Computed values

HSE run on CoCu in No. 166, (10-11) facet, t_film = 8.5 Å finished: largest on-site spin moment = 2.049 μ_B
GGA-PBEsol run on CaVO3, film, in (100) orientation,, ~8 Å thick, outermost O replaced by S finished: largest on-site spin moment = 1.096 μ_B
HISS run on K2MnCl4Br2 in No. 139, (101) facet, t_film = 22.6 Å finished: largest on-site spin moment = 3.475 μ_B
r2SCAN+rVV10 run on CuAuF5 in No. 15 finished: largest on-site spin moment = 0.771 μ_B
r²SCAN run on Ba6Ni5O15 in No. 155 finished: largest on-site spin moment = 1.642 μ_B
r2SCAN+rVV10 run on Ba2PoMnO6 in No. 225, (110) facet, t_film = 11.6 Å (remark: not the ground state) finished: largest on-site spin moment = 2.644 μ_B
HSE run on scheelite-type NdAsO4 finished: largest on-site spin moment = 2.910 μ_B
GGA-PBEsol run on rhombohedral LaAlO3 in No. 167, Ta substitutional on Al (Ta_Al), 1 in every 8 substituted (remark: doubtful: differences from other cells or methods may come from unequal k-meshes, smearings or other settings) finished: largest on-site spin moment = 0.580 μ_B
HSE run on Yb2MnSe4 in No. 141 (remark: 4f moments left out) finished: largest on-site spin moment = 4.419 μ_B
SCAN+rVV10 run on Al6BP7 in No. 160, neutral missing P atom (V_P) (site 4 of 7), 56-atom simulation cell finished: largest on-site spin moment = 0.070 μ_B
WC run on CaCuPtO4 in No. 74 finished: largest on-site spin moment = 0.555 μ_B
HSE run on BaAuFeF6 in C2 (remark: doubtful: two programs disagree under PBEsol) finished: largest on-site spin moment = 4.352 μ_B
TASK run on MnCu2TeO6 in No. 146 (remark: doubtful: the moment doesn't fit the electron count, so bands are partly filled on this k-mesh) finished: largest on-site spin moment = 3.295 μ_B
r²SCAN run on Sc3IrO6 in No. 148, neutral missing Ir atom (V_Ir) (site 2 of 2), 40-atom simulation cell (remark: doubtful: the run may have ended in a false, metastable or unconverged electronic or spin state) finished: largest on-site spin moment = 0.566 μ_B
HISS run on K2AuCoO4 in No. 38, (010) facet, t_film = 6.6 Å finished: largest on-site spin moment = 1.779 μ_B
r2SCAN+rVV10 run on Cs2CdNiF6 in No. 225 (remark: not the ground state) finished: largest on-site spin moment = 1.760 μ_B
LDA run on Ba3SrTa2O9 in No. 164, C substitutional on O (C_O) (6-fold site), 11.1% C doping (remark: doubtful: differences from other cells or methods may come from unequal k-meshes, smearings or other settings) finished: largest on-site spin moment = 0.711 μ_B
r²SCAN run on CuCrGeS4 in No. 12 finished: largest on-site spin moment = 2.746 μ_B
EV93 run on FeGeO3 clinopyroxene in C2/c finished: largest on-site spin moment = 3.643 μ_B
HSE run on AmOBr, 2D sheet finished: largest on-site spin moment = 5.359 μ_B
r2SCAN+D3(BJ) run on PuI3 in No. 63, 2D sheet, number of layers: 1 finished: largest on-site spin moment = 4.936 μ_B
r²SCAN run on Sr2MgRhO6 in No. 87, (100) facet, t_film = 5.5 Å (remark: not the ground state) finished: largest on-site spin moment = 1.050 μ_B
HSE03 run on TiMn2S6 in No. 164 finished: largest on-site spin moment = 3.481 μ_B
HSE run on Cs2KNiF6 in Fm-3m finished: largest on-site spin moment = 1.043 μ_B
r2SCAN+rVV10 run on CrAlF6 in R-3, (11-20) surface, 7.4 Å film finished: largest on-site spin moment = 2.536 μ_B
HSE run on InMnF3 in C2/m (remark: not the ground state) finished: largest on-site spin moment = 4.397 μ_B
r²SCAN run on K2CoF2Br2 in C2/m finished: largest on-site spin moment = 2.669 μ_B
GGA-PBEsol run on Cm3CdO4 in No. 166 finished: largest on-site spin moment = 6.244 μ_B
r²SCAN run on Ba4Ag4ZnCoO4Se4 in No. 65 finished: largest on-site spin moment = 2.534 μ_B
LDA run on MgVO3 in No. 63, (010) facet, t_film = 10.1 Å finished: largest on-site spin moment = 1.131 μ_B
r²SCAN run on YRuO3 in Pnma, (100) surface, 11.6 Å film finished: largest on-site spin moment = 0.675 μ_B, average DOS within approximately ±0.2 eV of the Fermi level = 0.185 states/eV per atom, DOS spin polarization near EF = -99.22 %
r2SCAN-L run on Nd2O2S in No. 164 finished: largest on-site spin moment = 2.776 μ_B